| crystal | symmetry | system | functional | result | experiment |
|---|---|---|---|---|---|
| zinc blende calcium oxide | - | - | HSE06 | calculated band gap 4.58 eV | CaO (NaCl type, Fm-3m): band gap 7.0 eV (approximate value) |
| AcCsSe2 | P6_3/mmc | -0.8% biaxial strain in the (11-20) plane | TPSS | volume 38.7 Å³ per atom | - |
| CaAl3Au4 | P4/mmm | - | HSE06 | density of states within about 0.2 eV of the Fermi level 0.277 states/eV per atom | - |
| CaLuZn | I4mm | - | HSE06 | bulk modulus 38 GPa | - |